Calculated properties

We ran r2SCAN+rVV10 on rev-vdW-DF2 geometries on an ordered monolayer of the carboxylic acid C7HF5O2 (R-COOH → RCOO* + ½ H2, R = pentafluorophenyl) on clean Rh(111) (remark: not checked against measurements; a small difference, which magnifies errors) and found that its energy change per molecule added on taking the packing density from 2.68 to 3.22 per nm² (negative if energy is released) is -2.2 eV and its energy change per molecule added on taking the packing density from 3.22 to 4.02 per nm² (negative if energy is released) is -2.2 eV.

We ran ωB97X-D3(BJ) on the reactant complex of the gas-phase ligand exchange PtH2(MeCp)(CH3) + AlH3 → PtH3(MeCp) + AlH2(CH3) (S = 0) and found that its distance between the Al and C atoms that become bonded in the reaction is 3.08 Å and its Al–C Mayer BO (bond made in the reaction) is 0.04.

When orthorhombic CaAg₂ (#74) ((001) single crystal, in-plane transport perpendicular to [100], fully diffuse surface scattering (p = 0)) is calculated with r2SCAN + a Boltzmann size-effect model (remark: not checked against measurements; its bulk resistivity comes from a calculation that missed its lab check), the thin-film resistivity at 295 K and 5 nm thickness is 24.0 micro-ohm cm, the thin-film resistivity at 295 K and 10 nm thickness is 17.7 micro-ohm cm and the thin-film resistivity at 295 K and 20 nm thickness is 14.0 micro-ohm cm.

When a substitutional Co impurity at the Cd site (Co_Cd) in zinc-blende cadmium telluride (ground-state configuration in each charge state) is calculated with r2SCAN (remark: not checked against measurements), the Ω_rel at q = 0 is -19.3 Å³, the strain derivative of the formation energy in charge state 0 under tensile biaxial strain in the (001) plane is 32 meV/% and the strain coefficient of the formation energy for uniaxial stress along [110], tension positive, charge state q = 0 is 16 meV/%.

When Li on Zn's site next to interstitial H in zinc-blende ZnSe (F-43m) (charge 0, C3v symmetry, local vibrational mode: the highest of 3, mainly a stretch of Se-H) is calculated with r2SCAN (remark: the cell may be too small), the harmonic frequency ω is 2390 1/cm, the vibrational wavenumber in the harmonic approximation using a cell with 64 sites and a single k point is 2365 1/cm and the harmonic vibrational frequency of the deuterated defect (H → D) is 1700 1/cm.

We ran HSE06 on a substitutional Ta impurity at the Ge site (Ta_Ge) in argutite (germanium dioxide) (ground-state configuration in each charge state) (remark: the supercell may bias an open shell's anisotropy; not checked against measurements) and found that its hydrostatic strain-induced shift in formation energy for charge state q = 0 at ΔV/V = -1.5% is 192 meV, its hydrostatic strain-induced shift in formation energy for charge state q = 0 at ΔV/V = +1.5% is -181 meV, its ΔE_form (-2% biaxial strain, (001) plane, q = 0) is 206 meV, its strain-induced shift in formation energy for charge state q = 0, uniaxial stress along [100], ε = -1% is 22 meV and its strain-induced shift in formation energy for charge state q = 0, uniaxial stress along [100], ε = +1% is -22 meV.

When interstitial He in Co (Fm-3m) (ferromagnetic, under 1 bar of He, if no compound forms) is calculated with RPBE (remark: not checked against measurements), the log₁₀ solubility of He (He/host atomic ratio) at 100 °C is -68.0, the log₁₀ solubility of He (He/host atomic ratio) at 400 °C is -40.3 and the log₁₀ solubility of He (He/host atomic ratio) at 800 °C is -27.4.

When Al(CH3CH(CH2)CH3)2(iPr-amd) adsorbed on Al/Cu-terminated θ-CuAl2(101) (iPr-amd: N,N'-diisopropylacetamidinate) is calculated with r2SCAN+rVV10//rev-vdW-DF2 (remark: the same calculation in rev-vdW-DF2 missed its lab check on binding energies), the G_ads (harmonic), 10 Pa, 200 °C is 0.38 eV, the G_ads (harmonic), 10 Pa, 300 °C is 0.72 eV and the G_ads (harmonic), 10 Pa, 400 °C is 1.05 eV.

When OH⁻-mediated Si–Ge bond breaking with N(CH₃)₄⁺ participation in the SiGe model compound Si(OH)₃-GeH₃ in water (extra explicit H2O: 3, etchant: 1 mol/L, preassociated, mechanism: associative) is calculated with r2SCAN-D4/SMD//B3LYP-D4 (remark: this method missed its lab check), the ΔG(separated reactants → product complex) at 25 °C is -108.8 kJ/mol.

When S-doped 4H-SiC (P6₃mc, 1.56% of Si sites substituted, 7.6×10²⁰ cm⁻³) (periodic dopant array (neutral), hexagonal site, first shell 4 C, lattice not relaxed for doping (undoped r2SCAN), Cs point group at the site, without SOC) is calculated with TASK on r2SCAN geometries (remark: not checked against measurements; another form is close in energy, and other methods may prefer it), the ratio of doped to pristine conduction band velocity where EF would lie with one electron per dopant, corrected for the array's zone folding is 0.99, the Bloch character of the unfolded conduction band at the filling level for one electron per dopant atom is 88 %, the S-derived fraction of the conduction band (CB) at the nominal Fermi level for one electron per impurity is 2.8 % and the projection of the pristine host conduction band onto the atom the dopant replaces, at the Fermi energy assuming one electron per dopant is 1.1 %.

We ran HSE06 (partly with r2SCAN force constants) + T-matrix and Boltzmann transport on Cr at an interstitial site (Crᵢ) in zinc-blende gallium arsenide (#216) (charge state +1, 5 unpaired electrons, free-carrier scattering neglected, defect concentration 1 × 10²⁰ cm⁻³) (remark: the same calculation in r2SCAN missed its lab check on dopants that give free carriers; the defect's scattering is probably a little low; leaves out scattering by the defect's spin or reorientation) and found that its lattice thermal conductivity κL at 300 K for a boundary mean free path of 20 nm is 5.76 W/m·K, its lattice thermal conductivity κL at 300 K for a boundary mean free path of 100 nm is 11.3 W/m·K and its lattice thermal conductivity κL at 300 K for a boundary mean free path of 1000 nm is 19.7 W/m·K.

When the reaction AlH2(Cp)* → AlH(Cp)* + H* on Al-terminated NiAl(100) is calculated with harmonic transition-state theory on rev-vdW-DF2 (remark: this method missed its lab check on barriers), the log10 of the probability of reaction per surface impingement from the gas at 300 °C is 0.0.

We ran binary-encounter-Bethe (BEB) theory on G0W0 levels//ωB97X-D3(BJ) on gaseous Ti(SiH3)(NMe2)3 (name: tris(dimethylamido)(silyl)titanium) (remark: not checked against measurements) and found that its electron-impact total ionization cross section (TICS) at 10 eV is 1.12 Å², its electron-impact total ionization cross section (TICS) at 12 eV is 2.88 Å², its electron-impact total ionization cross section (TICS) at 15 eV is 6.72 Å², its electron-impact total ionization cross section (TICS) at 20 eV is 14.7 Å², its electron-impact total ionization cross section (TICS) at 30 eV is 25.8 Å² and its electron-impact total ionization cross section (TICS) at 50 eV is 34.1 Å².

We ran PBEsol ΔSCF on r2SCAN+rVV10 geometries on a C atom (in C11H19O2; bonded to O and 2 C; one of 2 alike) of reacted 2,2,6,6-tetramethyl-3,5-heptanedione (enol) (split into C11H19O2 (on Hf) and H (on O)) on hydroxylated monoclinic HfO2(-111), with 2.3 terminal OH and 2.3 bridging OH per nm² (coverage 0.57 per nm²) (remark: its lab check passed, but had no case like this; other products may be lower) and found that its C 1s core-level binding energy (CLBE, from the surface's pre-adsorption vacuum level, aligned to one measured peak) is 291.86 eV.

We ran HSE06 on r2SCAN+rVV10 geometries on Al–Si co-doped polar o-phase ZrO₂ (Pca2_1) with Al on 6.25% and Si on 3.12% of cation sites, compensated by vacancies on 1.56% of O sites (σ = 0, Zr₂₉Al₂SiO₆₃ SQS (one configuration), lowest path found for P reversal of 32 f.u., no constraint on the path) (remark: the polar phase is strongly distorted) and found that its calculated band gap Eg (at the transition state) is 5.39 eV.

When a surface F atom (bonded to Al, and to Hf of the adsorbate; 0.2 Å below the adsorbate-free surface's top heavy atom; one of 2 alike) beside intact adsorbed Hf(NMe2)4 on AlN(0001) with 3/4 ML of F (1 ML = one per top-layer Al atom) (surface coverage 1.00 nm⁻²) is calculated with r2SCAN on r2SCAN+rVV10 geometries (remark: the slab has an unscreened polarization field; partly dissociated, with a bond stretched by over 18%; a bond of the surface opens), the initial-state Bader charge of F (no core hole) is -0.85 e and the F Bader charge (core-hole state, incl. hole charge) is -0.06 e.

We ran r2SCAN+rVV10 on the reaction Al-O + H2 → Al-H + H-O of one molecule with one Al-O bond in amorphous LaAlO3 (at one 1.76 Å bond picked as typical, with the attacked Al bonded to 4 O, and the leaving O to 2 Al and 1 La at angles of 113° and 125° to the bond) (remark: a learned potential made the glass; other bonds change too) and found that its zero-point correction ΔE_ZPE for the intact molecule adjacent to the bond before reaction (vs. isolated molecule and pristine glass) is 0.23 eV.

We ran rev-vdW-DF2 on the band of the bend of OH bonded to Si (mixed with the Si-O stretch of OH bonded to Si; motion of the slab's own bonds; 2 modes per cell) at the reacting site before the step O-H* + SiMe3(NC4H8) → O-SiMe2(NC4H8)* + CH4 on (101) surface of α-cristobalite SiO₂ with 4.9 Q³ silanols/nm² (cell area 1.6 nm²) (remark: such values missed their lab check in r2SCAN+rVV10) and found that its intensity-weighted centroid of the harmonic frequencies is 976 1/cm.

When one Pb atom on free-standing monolayer 1T-ZrS2 with two S vacancies, one in each face and as close as they can be (where it lands) is calculated with r2SCAN+rVV10, the shortest Pb–S distance d_min is 2.77 Å.

When an O atom (bonded to 3 Ga; 2.83 Å from the defect) (the lower in coupling of 2 such) at an O vacancy holding one H (charge -1; as H on metal; the missing O was bonded to 2 Ga and 1 Zn; nearest metals Ga at 1.6 Å, Ga at 1.6 Å, Zn at 2.3 Å, Ga at 2.9 Å and Ga at 3.1 Å) in amorphous Ga-Zn-O with Ga:Zn = 5:1 is calculated with LAK on r2SCAN geometries (remark: such values missed their lab check; a learned potential made the glass; metals trap two of the electrons), the oxygen-17 quadrupolar coupling C_Q is 5.41 MHz.

We ran HSE06-D3(BJ)//r2SCAN+rVV10 on a neutral Zn atom on Ga's site in clean GaAs(001)-c(4×4)β, strained by +3.0% in its plane (1.35 nm² surface cell) (remark: r2SCAN+rVV10 missed its lab check; a carrier lies partly on the slab's underside; its electronic state is in doubt; may include the trapping of the dopant's carrier) and found that its E_seg (atomic layer 9 → 3, negative = favorable) is -0.55 eV, its ΔE(9→5) for segregation between atomic layers (negative if favourable) is -0.15 eV and its E_seg (atomic layer 9 → 7, negative = favorable) is -0.05 eV.

When a near-interfacial H_i defect in the SiO₂-on-4H-SiC(11̄00) structure (depth of 1.7 Å in amorphous SiO₂ from interface 1, 1 O neighbor(s) in charge state +1, 1 O neighbor(s) in charge state -1) is calculated with HISS (remark: one site in one model; its rebonding leaves an atom further out short of a bond; involves a charge that breaks a bond of the interface's own; the H stays a proton, with its electrons on the stack's own atoms; the same calculation in HSE06 missed its lab check), the effective Hubbard correlation energy U of the defect at charge 0 is 1.21 eV.

We ran r2SCAN+rVV10 on Mn_2/F-TiN(111) (full F layer on the next N sites) (most stable flat-lying geometry) (remark: an idealized termination) and found that its closest Mn···Mn contact within the cluster is 2.86 Å, its distance to the nearest surface F atom is 2.17 Å, its Bader charge transfer from the cluster to the support (positive when the cluster loses electrons) is 0.97 e, its net Hirshfeld spin moment of the cluster is 10.7 μB and its metal–support adhesion energy of the whole cluster, with the free cluster held in its adsorbed shape (positive if bound) is 1.15 eV.

When vacancy-compensated Nd-doped Pca2₁ HfO₂, Nd on 6.25% of cation sites and vacancies on 1.56% of O sites (+2% biaxial strain relative to the polar phase's (111) plane, lowest-energy orientation for this phase, one Hf₃₀Nd₂O₆₃ SQS cell) is calculated with PBEsol (remark: not checked against measurements), the min(apc, bpc, cpc) is 5.086 Å, the intermediate pseudo-cubic cell parameter is 5.112 Å and the pseudocubic long-axis length is 5.296 Å.

When the band of the S-H stretch of weakly hydrogen-bonded SH2 bonded to Zn (the 2nd highest in wavenumber of 3 such; one mode per cell) at the reacting site before the step S-H* + SiMe3(NMe2) → S-SiMe3* + HNMe2 on ZB ZnS(110) at a coverage of 1 H₂S per top-layer Zn (2/3 as H₂S*, 1/3 as SH* + H*) (cell area 1.2 nm²) is calculated with PBEsol, the average length of the stretching bonds is 1.391 Å.

When an O atom (bonded to 2 In and 2 Zn; 3.40 Å from the defect) at interstitial H (charge -1; as a hydroxyl; nearest metals Zn at 2.3 Å, Zn at 2.4 Å, In at 2.5 Å, Zn at 2.7 Å and Ga at 2.8 Å) in amorphous In-Ga-Zn oxide (In:Ga:Zn = 5:1:3) is calculated with r2SCAN (remark: not checked against measurements; a learned potential made the glass; the structure isn't a minimum in HSE06; it may ionize in a larger cell; metals trap two of the electrons, and in HSE06 such forms are almost never as stable as charge +1; includes a lasting rearrangement of the glass; without the cell's charged background, about 0.2 eV higher per unit of positive charge; with the core hole its sign may differ), the initial-state oxygen 1s core-electron binding energy minus its mean value in the film without defects is 0.21 eV and the defect-induced initial-state shift in the O 1s binding energy of the same atom is -0.08 eV.

When a substitutional Y impurity at the Zr site (Y_Zr) in tetragonal zirconium silicate (#141) (charge 0, spin 1/2, about C1 symmetry, nucleus: O with 1 Si at 1.64 Å and 2 Zr at 2.16 to 2.28 Å, 2.69 Å from the atom with the most spin) is calculated with PBEsol on HSE06 geometries (remark: the defect's images may have set the spin's place), the a_iso(¹⁷O) is -3.45 MHz, the anisotropic ¹⁷O hyperfine coupling constant b (A∥ = a + 2b) is -2.76 MHz, the CQ(¹⁷O) is 2.95 MHz and the spin-up minus spin-down electron count in the atom's Voronoi cell is 0.016 electrons.

When interstitial H in amorphous In-Sc oxide (In:Sc = 5:1) (mean over sites) is calculated with DD-PBE0 (remark: a learned potential made the glass; not checked against measurements; in r2SCAN it would probably ionise first at some sites), the lowest barrier for a single H hop between metal atoms, charge state -1 is 0.79 eV.

We ran HSE06 on a substitutional Zn impurity at the Si site (Zn_Si) in zinc-blende Si₀.₅Ge₀.₅ (#216) (ordered compound, not a random alloy, M_tot(q = 0) = 2 μB, M_tot(q = -1) = 1 μB) (remark: the spin is unsure; depends on the cell's size; such energies were too low in their lab check) and found that its vertical luminescence energy for conduction-band electron capture, initial defect charge 0 is 0.87 eV, its Franck-Condon photoionization energy for electron release from charge -1 is 0.97 eV, its vertical transition energy for radiative hole capture, initial charge state -1 is 0.12 eV and its vertical optical ionization energy, hole to the valence band, initial charge state 0 is 0.22 eV.

When an O atom (bonded to 1 Ga at 1.85 Å, 1 Zn at 1.89 Å and 1 In at 2.19 Å; 3.6 Å from the defect's centre; 1.7 Å into the amorphous In3GaZn2O8 from the interface) at an In vacancy with added H (charge -2; 2.3 Å into the amorphous In3GaZn2O8 from the interface) in a stack of amorphous Al₂O₃ on an amorphous In₃GaZn₂O₈ substrate is calculated with r2SCAN ΔSCF on HSE06 geometries (remark: atoms' shifts narrowly missed their lab check; one small model of the interface; includes a wider rearrangement of the stack; atoms move off their sites), the EB − ⟨EB⟩ for O 1s (average taken inside the amorphous In₃GaZn₂O₈ without the defect) is -0.60 eV.

When the entrance-channel complex of the gas-phase Ti(CH₃O)₂I₂ + CH₃OH → Ti(CH₃O)₃I + HI protolysis (S = 0) is calculated with ωB97X-D3(BJ), the S − S(separated reactants) at 298 K and 1 bar is -172.6 J/(mol K) and the Hirshfeld charge of the first reactant fragment is -0.20 e.

We ran HSE06 on r2SCAN geometries on a Ga atom (bonded to 5 O; to 4 O without the defect; 3.15 Å from the defect) at an O vacancy holding one H (charge -1; as H on metal; the missing O was bonded to 1 In and 3 Ga; nearest metals Ga at 1.8 Å, Ga at 2.0 Å, In at 2.5 Å, Ga at 2.5 Å and Ga at 3.1 Å) in a-In–Ga–Zn–O with cation ratio In:Ga:Zn = 1:4:1 (remark: such values missed their lab check; a learned potential made the glass; metals trap two of the electrons, and in HSE06 such forms are almost never as stable as charge +1) and found that its ⁷¹Ga quadrupolar coupling constant C_Q is 12.3 MHz.